Simulation summary

| Formula | System | Method | Remark | Initial-state O 1s binding-energy shift (relative to its element's mean in the defect-free film) [eV] | Initial-state O 1s binding-energy shift (relative to the same atom without the defect) [eV] |
|---|---|---|---|---|---|
| low-density non-crystalline InGaZnO4 (mass density 5.53 g/cm³) | O atom (bonded to 1 In, 1 Ga and 1 Zn; to 1 In, 1 Ga and 2 Zn without the defect; 2.59 Å from the defect) at an O vacancy (charge +2; the missing O was bonded to 3 In and 1 Zn; nearest metals In at 2.2 Å, In at 2.4 Å, In at 2.8 Å, In at 3.3 Å and Zn at 3.5 Å) | r²SCAN | not checked against measurements; a learned potential made the glass; includes a lasting rearrangement of the glass; without the cell's charged background, about 0.2 eV higher per unit of positive charge; with the core hole its sign may differ | -0.05 | 0.03 |
| amorphous InGaZnO_x (In/Ga/Zn molar ratio 2/1/1) | O atom (neighbours Zn at 1.93 Å (which has 4 O), In at 2.09 Å (4 O), In at 2.29 Å (5 O), Zn at 2.42 Å (5 O); 2.71 Å from the defect) at an O vacancy (charge +2; the missing O was bonded to 2 In and 1 Ga; nearest metals In at 2.2 Å, Ga at 2.7 Å, Zn at 2.7 Å, In at 2.7 Å and Zn at 3.0 Å) | r²SCAN | not checked against measurements; a learned potential made the glass; without the cell's charged background, about 0.2 eV higher per unit of positive charge; with the core hole its sign may differ | 0.53 | 0.69 |
| In2O3 (amorphous) | O atom (bonded to 4 In; 3.52 Å from the defect) at interstitial H (charge -1; as a hydroxyl; nearest metals In at 2.6 Å, In at 2.7 Å, In at 2.8 Å, In at 2.9 Å and In at 2.9 Å) | r²SCAN | not checked against measurements; a learned potential made the glass; it may ionize in a larger cell; metals trap two of the electrons, and in HSE06 such forms are almost never as stable as charge +1; includes a lasting rearrangement of the glass; without the cell's charged background, about 0.2 eV higher per unit of positive charge; with the core hole its sign may differ | -0.05 | -0.58 |